compound	symmetry	theory	energy gain ΔE of the lowest spin order identified, collinear or noncollinear, vs. the candidate's own order [meV per magnetic atom]	non-collinear energy gain ΔE at fixed cell and atomic positions [meV per magnetic atom]	relative spin angle θ for the closest neighbors that are not collinear [deg]	E(lowest collinear) − E(noncollinear) [meV per magnetic atom]	energy gain of noncoplanar order over the lowest coplanar or collinear state [meV per magnetic atom]	energy of the FM state above the lowest magnetic order (collinear or noncollinear) [meV per magnetic atom]
Zn3Mn5O8	I-43m, No. 217	r2SCAN+U	12.7	14.0	119	12.6	0.0	134
SrMnO2	P3m1, No. 156	r2SCAN+U	4.2	5.1	120	4.2	0.0	47